formula & system & theory & remark & stable defect charge from VBM to CBM of amorphous InGaZnO$_4$ [e] \\
\hline
substitutional C on an O site with added H near the amorphous Al$_2$O$_3$/amorphous InGaZnO$_4$ interface & 0.1 Å into the amorphous InGaZnO4 from interface 2 & DFT-r2SCAN & one site in one model; shallow levels aren't counted; the passivant doesn't stay bonded at the defect; includes a wider rearrangement of the stack & 7 \\
an O vacancy near the interface of amorphous SiO2 on amorphous InGaZnO4 (model 2) & 1.2 Å into the amorphous InGaZnO4 from interface 1 & TASK & one site in one model; shallow levels aren't counted; the defect moves or rebonds away from this site; a lower structure may be missing & 2 \\